Relaxed structures from a DFT study of an N vacancy near the interface of HfO2 on GaN(0001)

They can include metastable forms and reference structures, such as a clean host or a free molecule. Learned potentials proposed many of the starting structures, and made any amorphous part.

A periodic cell (Ga150H8Hf72N149O146, charge +1), relaxed in HSE06:
525
Lattice="11.037 11.47 0 -11.92 11.47 0 0.3635 -0.1144 23.3649" pbc="T T T"
N -2.531 2.618 0.057
N 2.574 4.009 0.139
N -0.514 4.738 0.143
N -6.595 6.408 0.148
N 4.884 6.407 0.125
N -1.208 7.871 0.094
N -10.489 10.266 0.11
N 1.006 10.262 0.122
N -5.19 11.903 0.086
N 6.29 11.895 0.073
N -2.969 14.073 0.093
N -6.147 14.885 0.093
N 5.35 14.871 0.052
N 2.131 15.456 0.104
N 1.391 18.497 0.144
N -1.664 19.347 0.078
N 0.587 1.624 0.15
N 1.863 7.05 0.232
N -4.47 8.646 0.206
N 7.015 8.64 0.21
N -7.315 9.355 0.221
N 4.177 9.355 0.214
N 0.141 13.074 0.193
N -0.939 16.191 0.152
N -3.468 5.654 0.266
N -2.14 10.936 0.33
N 9.343 10.941 0.308
N -8.262 12.472 0.324
N -3.908 17.111 0.278
N 3.238 12.462 0.372
Ga 4.378 4.594 0.746
Ga 0.561 8.445 0.732
Ga -2.643 9.081 0.717
Ga 3.935 16.051 0.716
Ga 0.11 19.906 0.698
Ga -3.086 20.559 0.716
Ga -0.758 2.931 0.797
Ga -3.917 3.802 0.769
Ga 1.248 5.277 0.829
Ga -1.645 6.116 0.832
Ga -5.63 10.089 0.85
Ga 5.848 10.085 0.842
Ga -8.684 10.614 0.758
Ga 2.812 10.609 0.772
Ga -3.428 12.32 0.808
Ga 8.052 12.33 0.775
Ga -1.181 14.384 0.835
Ga -4.374 15.267 0.792
Ga 0.82 16.731 0.805
Ga -2.082 17.583 0.822
Ga 3.589 7.643 0.942
Ga -6.529 13.12 0.851
Ga 4.965 13.111 0.854
Ga -9.672 13.694 0.904
Ga 1.815 13.68 0.904
Ga 3.096 19.085 0.912
Ga -4.839 6.87 0.955
Ga -11.809 11.419 0.97
Ga -0.326 11.401 0.986
Ga -5.279 18.335 0.956
N -3.898 3.823 2.743
N 4.443 4.587 2.74
N 0.516 8.403 2.728
N -2.592 9.142 2.72
N 8.035 12.241 2.741
N 4.005 16.05 2.713
N 0.071 19.871 2.702
N -3.031 20.614 2.717
N -0.796 3.01 2.779
N 1.354 5.324 2.785
N -1.699 6.108 2.784
N -5.652 9.985 2.798
N 5.834 9.983 2.796
N -8.747 10.684 2.751
N 2.737 10.674 2.763
N -3.453 12.239 2.765
N -6.546 13.021 2.791
N 4.947 13.021 2.789
N -9.647 13.737 2.833
N 1.831 13.736 2.836
N -1.245 14.478 2.799
N -4.348 15.289 2.765
N 0.915 16.792 2.765
N -2.143 17.577 2.779
N 3.131 19.101 2.83
N -4.811 6.864 2.853
N 3.59 7.632 2.858
N -11.848 11.432 2.868
N -0.372 11.423 2.884
N -5.253 18.331 2.858
Ga -2.57 2.543 3.402
Ga 2.696 4.067 3.42
Ga -0.396 4.805 3.422
Ga -3.456 5.593 3.428
Ga 1.8 7.112 3.415
Ga -1.255 7.901 3.386
Ga -4.343 8.675 3.41
Ga 7.138 8.673 3.413
Ga -7.424 9.43 3.404
Ga 4.067 9.434 3.418
Ga -10.498 10.15 3.415
Ga 0.987 10.152 3.429
Ga -2.166 10.916 3.413
Ga 9.316 10.922 3.402
Ga -5.215 11.755 3.431
Ga 6.279 11.753 3.419
Ga -8.31 12.461 3.418
Ga 3.178 12.459 3.402
Ga -3.021 14.012 3.423
Ga -6.128 14.811 3.407
Ga 5.362 14.813 3.387
Ga 2.258 15.537 3.403
Ga -0.836 16.277 3.414
Ga -3.898 17.061 3.439
Ga 4.447 17.811 3.425
Ga 1.348 18.581 3.403
Ga -1.695 19.37 3.381
Ga 0.507 1.76 3.468
Ga 4.896 6.337 3.456
Ga 0.065 13.225 3.466
N 5.369 14.783 5.342
N 0.505 1.764 5.411
N -2.574 2.529 5.367
N 2.702 4.065 5.379
N -0.384 4.818 5.385
N -3.463 5.595 5.377
N 4.912 6.344 5.4
N 1.816 7.113 5.385
N -1.264 7.888 5.354
N 7.134 8.647 5.372
N -4.346 8.653 5.366
N -7.435 9.41 5.36
N 4.054 9.412 5.37
N 0.958 10.168 5.382
N -2.154 10.928 5.367
N 9.33 10.927 5.359
N -5.225 11.717 5.375
N 6.268 11.714 5.363
N -8.321 12.468 5.374
N 3.167 12.464 5.354
N 0.055 13.237 5.404
N -3.028 14.002 5.387
N -6.127 14.783 5.366
N 2.266 15.538 5.36
N -0.832 16.288 5.378
N -3.911 17.059 5.393
N 4.471 17.826 5.369
N 1.367 18.581 5.365
N -1.705 19.354 5.354
N 0.511 21.629 5.373
Ga 2.276 2.279 6.019
Ga -0.817 3.042 6.037
Ga 4.459 4.566 6.029
Ga 1.378 5.326 6.026
Ga -1.696 6.106 6.011
Ga -4.797 6.871 6
Ga 6.678 6.87 6.02
Ga 3.594 7.634 5.996
Ga 0.488 8.392 6.005
Ga -2.587 9.152 6.021
Ga 8.896 9.152 6.019
Ga -5.671 9.923 5.994
Ga 5.816 9.928 5.998
Ga -8.761 10.677 5.995
Ga 2.728 10.682 5.996
Ga -0.385 11.442 5.994
Ga 11.096 11.437 5.997
Ga -3.46 12.208 6.014
Ga 8.028 12.21 6.008
Ga -6.552 12.988 5.992
Ga 4.937 12.985 5.963
Ga 1.837 13.741 5.975
Ga -1.265 14.514 6.036
Ga -4.361 15.272 6.016
Ga 7.138 15.276 5.989
Ga 4.036 16.043 5.982
Ga 0.932 16.799 6.006
Ga -2.142 17.574 6.012
Ga 3.139 19.098 5.988
Ga 0.049 19.853 6.016
N -5.677 9.908 7.942
N 5.805 9.916 7.947
N -8.769 10.67 7.943
N 2.721 10.676 7.944
N -0.387 11.457 7.947
N -6.543 12.971 7.938
N 4.946 12.963 7.903
N 1.836 13.736 7.92
N 7.148 15.267 7.941
N 4.047 16.037 7.923
N 3.134 19.087 7.949
N 2.277 2.286 7.976
N -0.806 3.044 8.005
N 4.448 4.56 7.98
N 1.381 5.34 8.005
N -1.699 6.102 7.97
N -4.8 6.869 7.962
N 6.663 6.867 7.985
N 3.595 7.63 7.963
N 0.477 8.396 7.967
N -2.584 9.152 7.981
N 8.893 9.152 7.98
N 11.095 11.444 7.952
N -3.457 12.187 7.967
N 8.031 12.189 7.962
N -1.263 14.514 8.011
N -4.368 15.257 7.976
N 0.93 16.791 7.974
N -2.155 17.562 7.977
N 0.037 19.844 7.98
Ga 1.823 7.14 8.512
Ga -8.309 12.46 8.548
Ga 3.179 12.474 8.528
Ga 5.369 14.745 8.521
Ga 2.289 15.512 8.536
Ga 0.522 1.742 8.602
Ga -3.469 5.591 8.579
Ga 4.892 6.332 8.614
Ga -1.285 7.873 8.64
Ga -4.353 8.657 8.622
Ga 7.123 8.664 8.623
Ga -7.436 9.399 8.577
Ga 4.051 9.415 8.594
Ga 0.942 10.193 8.553
Ga -2.125 10.925 8.633
Ga 9.354 10.923 8.643
Ga -5.232 11.68 8.58
Ga 6.255 11.689 8.58
Ga 0.088 13.223 8.588
Ga -3.042 13.967 8.586
Ga 8.453 13.971 8.576
Ga -6.153 14.752 8.596
Ga -0.835 16.31 8.642
Ga -3.928 17.053 8.585
Ga 4.466 17.818 8.578
Ga 1.375 18.578 8.591
Ga -1.735 19.338 8.644
Ga 0.495 21.643 8.569
Ga 2.696 4.065 8.674
Ga -0.386 4.846 8.661
O 1.844 7.29 10.45
N 5.377 14.722 10.443
N -3.492 5.581 10.53
N -7.441 9.387 10.526
N 0.939 10.212 10.488
N -5.221 11.654 10.524
N 6.261 11.67 10.527
N -8.28 12.436 10.473
N 3.201 12.477 10.451
N 8.444 13.936 10.545
N -6.173 14.742 10.545
N 2.329 15.495 10.473
N -3.967 17.037 10.534
N 4.443 17.811 10.544
N 0.489 21.639 10.512
N 0.543 1.735 10.575
N 2.678 4.055 10.65
N -0.409 4.841 10.631
N 4.841 6.317 10.582
N -1.268 7.859 10.607
N -4.353 8.662 10.576
N 7.108 8.676 10.572
N 4.038 9.417 10.558
N -2.095 10.924 10.599
N 9.378 10.92 10.616
N 0.122 13.236 10.562
N -3.048 13.937 10.559
N 1.354 18.56 10.574
N -1.751 19.318 10.61
N -0.832 16.314 10.661
Ga 7.11 15.245 11.038
Ga 2.348 2.213 11.134
Ga -0.818 3.018 11.057
Ga -4.806 6.875 11.12
Ga 6.645 6.893 11.096
Ga 0.45 8.492 11.119
Ga -8.768 10.67 11.083
Ga 2.711 10.725 11.076
Ga 4.955 12.965 11.143
Ga 1.929 13.733 11.124
Ga -1.26 14.483 11.072
Ga -4.398 15.232 11.054
Ga 4.092 15.989 11.112
Ga 1.023 16.723 11.119
Ga 0.018 19.877 11.095
Ga 3.608 7.661 11.186
Ga -5.706 9.915 11.248
Ga -0.341 11.458 11.247
Ga -3.481 12.115 11.168
Ga 8.001 12.134 11.171
Ga -6.526 12.936 11.153
Ga 3.124 19.1 11.158
Ga 4.443 4.52 11.324
Ga -1.771 6.094 11.319
Ga -2.596 9.146 11.33
Ga 8.87 9.144 11.336
Ga 5.784 9.948 11.274
Ga 11.139 11.43 11.276
Ga -2.252 17.564 11.311
Ga 1.337 5.28 11.519
O -0.891 2.781 12.918
O 6.405 6.934 12.935
H -2.604 9.22 12.886
H 8.853 9.214 12.893
O -8.85 10.78 12.909
O 2.535 11.003 12.864
O 4.91 12.771 12.939
O -1.328 14.207 12.914
O -4.419 15.102 12.926
O 7.086 15.138 12.903
O 4.396 15.689 12.938
O 1.64 16.68 12.929
O -5.035 6.846 12.964
O 0.715 8.626 12.963
O -6.472 12.701 12.965
O -9.413 13.402 12.996
O 2.065 13.853 13.023
O 2.958 19.272 13.046
O 0.17 19.997 12.976
O -2.211 6.208 13.111
O 3.412 7.712 13.055
O -5.83 9.873 13.109
O 5.678 9.934 13.136
O -0.082 11.535 13.114
O -3.597 12.018 13.091
O 7.878 12.083 13.1
O -2.774 17.613 13.089
O -11.514 11.507 13.156
O -7.251 15.838 13.196
Hf 1.554 7.013 13.851
Hf -3.111 13.88 13.893
Hf 8.376 13.929 13.92
Hf 1.14 18.443 13.871
Hf 0.712 2.017 13.981
Hf 0.258 13.376 13.99
Hf -5.337 16.668 13.998
Hf -4.98 5.078 14.083
Hf -6.32 7.98 14.134
Hf -7.968 12.261 14.067
Hf 5.179 8.123 14.209
Hf 3.503 12.285 14.161
Hf -10.305 10.096 14.252
Hf 1.258 10.199 14.343
Hf 2.938 15.764 14.323
Hf -4.583 10.993 14.616
O 4.31 17.477 14.612
O 1.613 3.667 14.697
O 0.012 5.957 14.657
Hf 6.971 11.095 14.679
O -0.445 17.385 14.66
O 5.011 6.217 14.81
Hf -1.988 6.099 15.031
O -4.658 8.931 14.953
O 6.879 8.974 15.008
O -2.855 15.5 15.032
Hf -2.425 17.619 15.02
O -2.606 4.109 15.082
O 1.466 12.249 15.136
Hf 3.911 4.447 15.186
O 3.125 10.435 15.159
O 1.05 14.837 15.226
O -1.1 1.867 15.338
O 2.537 5.996 15.337
O -8.657 10.683 15.328
O -1.467 13.246 15.344
O 2.008 17.321 15.414
O 1.035 19.702 15.438
O 1.448 8.286 15.453
O -6.335 11.724 15.521
O 5.148 11.864 15.538
O -4.181 13.128 15.516
O 7.299 13.147 15.519
O 3.548 13.992 15.461
O -3.994 6.34 15.615
O -10.53 12.486 15.571
O -7.948 13.759 15.592
O -4.39 17.584 15.591
O -6.02 15.466 15.669
O -0.162 10.147 15.774
O 5.61 15.554 15.779
O -0.595 21.546 15.757
O -2.951 10.628 15.876
O 8.632 10.74 15.853
O -7.252 8.4 16.002
O 4.303 8.422 16.147
Hf 0.819 4.799 16.191
O -2.193 19.371 16.197
O -1.758 7.82 16.319
Hf 0.277 16.381 16.344
Hf -3.686 8.714 16.655
Hf 7.964 8.955 16.668
Hf -1.253 11.599 16.656
Hf 10.654 11.748 16.658
Hf -5.905 13.565 16.707
Hf 5.588 13.685 16.703
O -1.255 5.025 16.842
Hf -7.334 10.322 16.846
Hf -2.048 3.05 16.926
Hf 4.245 10.423 16.855
Hf -2.552 14.58 16.879
O -1.92 16.722 16.863
O 2.652 4.162 17.013
Hf 2.954 7.184 16.986
Hf 2.542 18.567 16.98
O -5.255 10.072 17.126
O 6.293 10.19 17.122
Hf 2.074 13.651 17.051
Hf -0.418 20.018 17.144
O 4.573 5.66 17.162
Hf 0.033 8.577 17.157
Hf -9.443 13.507 17.166
O 0.282 3.154 17.253
O 4.205 17.294 17.283
Hf -4.802 5.43 17.388
O 0.815 6.477 17.396
O 1.974 15.784 17.404
Hf -5.247 16.921 17.419
O 0.376 12.658 17.516
O -4.419 14.934 17.492
O 0.355 18.063 17.466
O 7.137 14.885 17.582
O -0.564 15.063 17.638
O 3.098 11.962 17.713
O 6.971 7.473 17.849
O -8.306 11.905 17.824
O 1.673 20.366 17.834
O -4.71 7.472 17.938
O 2.039 8.871 17.883
O 1.049 0.881 18.047
O -2.141 12.888 18.011
O 9.501 12.855 18.026
O 3.986 14.278 18.117
O -1.256 21.619 18.145
O -0.857 10.188 18.158
O -7.5 14.197 18.199
O -5.707 12.344 18.347
O 5.65 12.353 18.331
O -2.966 5.943 18.646
O -3.274 9.465 18.657
O 8.222 9.563 18.675
Hf 3.76 4.636 18.806
Hf -1.025 5.77 18.759
O 4.448 9.817 18.831
Hf 3.408 16.193 18.793
O -3.544 17.19 18.848
O -7.029 9.804 18.852
Hf -1.578 17.015 18.877
O 3.103 6.66 18.988
O -0.656 7.719 19.103
Hf -5.062 10.498 19.129
O 2.658 18.177 19.052
O -1.519 19.044 19.096
Hf 0.103 2.267 19.214
Hf 6.401 10.547 19.163
Hf -0.407 13.671 19.186
O -6.133 16.316 19.229
O 5.47 16.312 19.233
O 2.058 3.179 19.309
O 1.669 14.111 19.328
O -1.279 3.808 19.378
Hf 3.89 12.588 19.613
Hf -8.601 8.88 19.715
Hf 2.888 8.883 19.721
Hf -7.501 12.511 19.678
O -1.867 15.13 19.666
Hf -3.98 19.045 19.686
Hf -3.691 7.544 19.754
Hf -1.799 10.383 19.931
Hf 9.701 10.491 19.901
O -0.498 11.968 20.301
O -0.133 0.613 20.43
O 6.482 8.891 20.422
O 2.369 10.677 20.352
O -3.495 11.56 20.419
O 7.927 11.627 20.391
O -5.05 8.906 20.487
O -9.016 10.654 20.475
O -6.115 11.466 20.75
O 5.296 11.503 20.733
O -6.315 13.91 20.732
O 5.137 13.94 20.681
O 0.958 16.536 20.745
O 0.925 19.299 20.824
O -1.413 5.906 20.945
O -2.374 8.596 20.899
O 3.499 16.142 20.943
O 3.899 4.674 20.973
O 1.347 5.249 21.044
O 1.491 7.923 20.96
O -2.839 20.224 20.966
O -7.476 7.88 21.134
O 4.087 7.891 21.076
O -9.046 13.01 21.134
Hf -5.754 15.837 21.139
Hf 5.715 15.832 21.149
O -1.834 17.335 21.071
O -0.673 21.305 21.131
O 0.153 2.92 21.242
O -4.623 6.419 21.211
O 7.545 14.882 21.194
O -5.011 17.903 21.175
Hf -0.526 7.784 21.289
O -0.312 9.816 21.27
O 2.537 12.914 21.338
O -0.251 14.277 21.291
O -3.977 14.855 21.28
Hf -1.069 19.28 21.271
Hf 1.687 14.764 21.433
Hf 2.208 17.867 21.448
Hf 2.113 3.418 21.482
Hf -4.739 12.758 21.484
Hf 6.679 12.773 21.475
Hf -1.487 3.969 21.58
Hf 2.751 6.457 21.595
Hf -10.457 11.39 21.596
Hf 1.024 11.369 21.603
Hf -1.914 15.365 21.694
Hf -5.732 8.024 22.122
Hf 5.834 8.011 22.061
H -3.223 5.781 22.645
H -1.679 10.844 22.685
H 9.792 10.844 22.662
H 3.534 12.448 22.72
H -7.933 12.461 22.675
H -3.656 17.223 22.652
